DFT results

Task: estimate the PBE0-D3(BJ)//ωB97X-D3(BJ) result for the reaction CF₂ClI(g) → CF₂I(g) + Cl(g) (remark: not checked against measurements).
Answer: dissociation energy at 0 K 3.29 eV

Task: estimate the CCSD(T)//ωB97X-D3(BJ) result for Rh(SiH₃)(CO)(g) dissociating to Rh(CO)(g) and SiH₃(g) (remark: not checked against measurements; some of this molecule's thresholds have a large triples correction).
Answer: dissociation energy at 0 K 2.98 eV

Task: estimate the B2GP-PLYP-D3(BJ)//ωB97X-D3(BJ) result for the gas-phase dissociation GaF3(OMe2) → GaF3 + Me2O (remark: not checked against measurements).
Answer: dissociation energy at 0 K 1.35 eV

Task: estimate the CCSD(T)//ωB97X-D3(BJ) result for the reaction XeF₂(g) → XeF(g) + F(g) (remark: not checked against measurements).
Answer: dissociation energy at 0 K 2.52 eV

Task: estimate the B2GP-PLYP-D3(BJ)//ωB97X-D3(BJ) result for the reaction WCl₃(OH)(g) → WCl₂(OH)(g) + Cl(g) (remark: not checked against measurements).
Answer: dissociation energy at 0 K 3.83 eV

Task: estimate the CCSD(T)//ωB97X-D3(BJ) result for C₂F₅Br(g) dissociating to CF₂Br(g) and CF₃(g) (parent molecule: bromopentafluoroethane) (remark: not checked against measurements).
Answer: dissociation energy at 0 K 3.98 eV

Task: estimate the B2GP-PLYP-D3(BJ)//ωB97X-D3(BJ) result for the gas-phase dissociation GaCpMe → GaCp + CH3 (remark: not checked against measurements).
Answer: dissociation energy at 0 K 0.22 eV

Q: What does CCSD(T)//ωB97X-D3(BJ) give for the reaction AsO₂F(g) → AsO₂(g) + F(g) (remark: not checked against measurements)?
A: The dissociation energy at 0 K is 3.95 eV.

Task: estimate the PBE0-D3(BJ)//ωB97X-D3(BJ) result for the gas-phase dissociation Ru(acac)(CO)2 → Ru(CO)2 + acac (acac: acetylacetonato) (remark: not checked against measurements).
Answer: dissociation energy at 0 K 4.35 eV

Task: estimate the PBE0-D3(BJ)//ωB97X-D3(BJ) result for the gas-phase dissociation BMeCl → BCl + CH3 (remark: not checked against measurements).
Answer: dissociation energy at 0 K 3.04 eV

Task: estimate the PBE0-D3(BJ)//ωB97X-D3(BJ) result for the gas-phase dissociation TeF5 → TeF4 + F (remark: not checked against measurements).
Answer: dissociation energy at 0 K 1.71 eV

Q: What does PBE0-D3(BJ)//ωB97X-D3(BJ) give for the gas-phase dissociation AlMe2Ph → AlMe2 + Ph (remark: not checked against measurements)?
A: The dissociation energy at 0 K is 3.84 eV.

Q: What does r2SCAN-D4//ωB97X-D3(BJ) give for the reaction GaClI(g) → GaI(g) + Cl(g) (remark: not checked against measurements)?
A: The dissociation energy at 0 K is 2.41 eV.

Task: estimate the PBE0-D3(BJ)//ωB97X-D3(BJ) result for the reaction TiCl₃(g) → TiCl₂(g) + Cl(g) (remark: not checked against measurements).
Answer: dissociation energy at 0 K 4.46 eV

Task: estimate the PBE0-D3(BJ)//ωB97X-D3(BJ) result for the gas-phase dissociation Y(EtCp) → Y + EtCp (remark: not checked against measurements; a ground state's spin is unsure; an atom's spin-orbit lowering may be too small).
Answer: dissociation energy at 0 K 3.90 eV

Q: What does r2SCAN-D4//ωB97X-D3(BJ) give for the gas-phase dissociation RuH(CO)4 → RuH(CO)3 + CO (remark: not checked against measurements)?
A: The dissociation energy at 0 K is 1.66 eV.

Task: estimate the PBE0-D3(BJ)//ωB97X-D3(BJ) result for the gas-phase dissociation CH2FCl → CH2F + Cl (remark: not checked against measurements).
Answer: dissociation energy at 0 K 3.56 eV

Task: estimate the ωB97M-V//ωB97X-D3(BJ) result for the gas-phase dissociation GaHMe2 → GaHMe + CH3 (remark: not checked against measurements).
Answer: dissociation energy at 0 K 3.23 eV

Task: estimate the ωB97M-V//ωB97X-D3(BJ) result for the gas-phase dissociation nacnac → CH3NCCHC(CH3)NCH3 + CH3 (parent molecule: the neutral radical of the N,N'-dimethyl-2,4-pentanediiminato ligand) (remark: not checked against measurements).
Answer: dissociation energy at 0 K 1.72 eV

Task: estimate the CCSD(T)//ωB97X-D3(BJ) result for the gas-phase dissociation CrO2(OH) → CrO(OH) + O (remark: not checked against measurements; some of this molecule's thresholds have a large triples correction; spin-contaminated).
Answer: dissociation energy at 0 K 4.98 eV

Q: What does r2SCAN-D4//ωB97X-D3(BJ) give for the gas-phase dissociation Ru(EtCp)(CO) → Ru(CO) + EtCp (remark: not checked against measurements)?
A: The dissociation energy at 0 K is 3.51 eV.

Q: What does PBE0-D3(BJ)//ωB97X-D3(BJ) give for the gas-phase dissociation IrMeCl → IrMe + Cl (remark: not checked against measurements; a ground state's spin is unsure)?
A: The dissociation energy at 0 K is 3.41 eV.

Task: estimate the r2SCAN-D4//ωB97X-D3(BJ) result for the reaction ZrF₄(g) → ZrF₃(g) + F(g) (remark: not checked against measurements).
Answer: dissociation energy at 0 K 6.71 eV

Q: What does ωB97M-V//ωB97X-D3(BJ) give for the reaction NbF₂Cl(g) → NbFCl(g) + F(g) (remark: not checked against measurements)?
A: The dissociation energy at 0 K is 5.92 eV.